Computed values

Formula; Theory; Remark; Result
one Pb atom on free-standing monolayer 1T-PtS2 with two S vacancies, one in each face and as close as they can be; HSE06+rVV10 on r²SCAN+rVV10 geometries; "the same calculation in r2SCAN+rVV10 missed its lab check; the empty opening is metastable"; "relative energy of the deepest site (zero: adatom on pristine sheet) -2.65 eV; energy change from an adatom on the pristine sheet to the transition state for crossing the sheet -0.83 eV"
one S atom on freestanding N-doped porous graphene (one C₆ ring removed, N substituting for the 6 rim atoms); r²SCAN+rVV10; barely checked against measurements; ΔE vs a pristine-sheet adatom (deepest site) -1.21 eV